| crystal | space group | case | theory | remark | result |
|---|---|---|---|---|---|
| orthorhombic PtSi | Pnma | O atoms randomly occupying interstitial sites, 12.0 defects per 100 lattice sites | LDA on PBEsol geometries | the perfect host distorts too; the lattice partly rebuilt itself on relaxing; a cell changed shape, which a film might not allow; not fully relaxed | g(EF), electronic density of states per atom at the Fermi level 0.25 states/(eV atom) |
| ZrN | Fm-3m | randomly placed Cl atoms on N sites, 5.8 per 100 lattice sites, or 12% of the N sites | PBEsol | - | g(EF), electronic density of states per atom at the Fermi level 0.35 states/(eV atom) |
| cubic Pt | Fm3̄m | freestanding [100]-oriented nanowire, 0.63 nm in diameter,, 8 atoms/cell | RPBE on rescaled PBEsol geometries | - | g(EF), electronic density of states per atom at the Fermi level 2.33 states/(eV atom) |
| cubic TiN | Fm3̄m | freestanding [100]-oriented nanowire, 0.59 nm in diameter,, 12 atoms per unit cell, composition Ti₆N₆ | RPBE on rescaled r2SCAN geometries | - | g(EF), electronic density of states per atom at the Fermi level 0.520 states/(eV atom) |
| cubic Al | Fm3̄m | randomly distributed substitutional P on Al sites, 5.8 defects per 100 lattice sites | PBEsol | - | g(EF), electronic density of states per atom at the Fermi level 0.39 states/(eV atom) |
| hexagonal VSi₂ | P6₂22 | site-exchange disorder, long-range atomic order 0.90, ordered limit 1, random limit 0 | LDA on PBEsol geometries | - | g(EF), electronic density of states per atom at the Fermi level 0.54 states/(eV atom); excess energy per atom over the defect-free crystal 0.107 eV per atom |
| Ru | P63/mmc | free-standing 1.71 nm thick (0001) film, 8 atomic layers, with 7.9 O atoms/nm² adsorbed in an ordered layer on the top face | PBEsol on rescaled r2SCAN geometries | - | density of states at the Fermi energy per conductor atom 0.902 states/(eV atom) |
| cubic AlIr | Pm3̄m | N atoms randomly occupying interstitial sites, defect-to-lattice-site ratio 6.1:100, DFT site search used to set the initial position | LDA on PBEsol geometries | the interstitials may not be on their most stable site; many interstitials left their starting site; a cell changed shape, which a film might not allow; not fully relaxed | g(EF), electronic density of states per atom at the Fermi level 0.22 states/(eV atom) |
| cubic Nb | Im3̄m | freestanding [100]-oriented nanowire, 1.32 nm in diameter,, 25 atoms/cell | PBEsol + non-self-consistent spin-orbit coupling on rescaled r2SCAN geometries | functionals differ widely on its moments | g(EF), electronic density of states per atom at the Fermi level 1.60 states/(eV atom) |
| Ag | Fm-3m | free-standing 0.44 nm thick (110) film, 3 atomic layers | RPBE on rescaled r2SCAN geometries | - | g(EF), electronic density of states per atom at the Fermi level 0.322 states/(eV atom) |
| hexagonal Co | P6₃/mmc | C atoms randomly occupying interstitial sites, 6.2 defects per 100 lattice sites, initialized ferromagnetically | r2SCAN on PBEsol geometries | this functional tends to overestimate metals' moments | g(EF), electronic density of states per atom at the Fermi level 0.76 states/(eV atom) |
| Al3Ti | I4/mmm | free-standing 0.44 nm thick (101) film, D022 structure, 5 atomic layers, both faces Al-terminated and cut 0.87 Å above the next Al layer | RPBE on rescaled r2SCAN geometries | functionals differ widely on its moments | g(EF), electronic density of states per atom at the Fermi level 0.547 states/(eV atom) |
| MoSi2 | I4/mmm | free-standing 0.68 nm thick (110) film, 3 atomic layers, with 5.6 O atoms/nm² adsorbed in an ordered layer on the top face | RPBE on rescaled r2SCAN geometries | - | density of states at the Fermi energy per conductor atom 0.425 states/(eV atom) |
| cubic RhSi | P2₁3 | freestanding [111]-oriented nanowire, 0.75 nm in diameter,, 28 atoms per unit cell, composition Rh₁₄Si₁₄ | PBEsol on rescaled r2SCAN geometries | partly reconstructed from the ideal cut | smearing-broadened DOS(EF) for an in-gap Fermi level 0.123 states/(eV atom) |
| amorphous CoSi | - | melt-quenched | LDA on PBEsol geometries | a learned potential made the glass | total DOS per atom at the Fermi energy 0.56 states/(eV atom); energy above the P213 crystal 0.273 eV/atom |
| NbP | I41md | free-standing 0.66 nm diameter [110] nanowire, 10 atoms per repeat, as Nb5P5 | PBEsol on rescaled r2SCAN geometries | partly reconstructed from the ideal cut | g(EF), electronic density of states per atom at the Fermi level 0.495 states/(eV atom) |